compound; space group; case; theory; result
KGe3P3; Pmc21; +2.4% biaxial strain in the (001) plane, other dimensions held; BLYP+D3; "strain energy 6.355 meV/atom; average of the two in-plane principal stresses (tension taken as positive) 1.507 GPa"
tetragonal HfNi2Si2; I4/mmm, No. 139; +2% biaxial strain in the (001) plane, other dimensions held; GGA-PBEsol; "DOS within ~0.2 eV of E_F 0.505 states/eV per atom; strain energy 12.00 meV/atom; average of the two in-plane principal stresses (tension taken as positive) 7.142 GPa"
trigonal Ba2SrZr3O9; P-3m1, No. 164; -; MACE-MPA-0 (machine-learned potential); lowest ω_opt(Γ) (< 0 if imaginary) -106.8 cm^-1
monoclinic In6Al2N7Sb; Cm, No. 8; -; PET-OMat-S (machine-learned potential); bulk modulus K 97 GPa